Computed values

Within DFT-PBEsol, TaIrCoAl (space group #99) is found to have a crystal density of 14.10 g/cm3, an average nearest-neighbor distance of 2.543 Å, an a-axis length of 2.842 Å, a c lattice constant of 6.695 Å and a ⟨dNN⟩ (Ir site, 14-fold coordination) of 2.819 Å.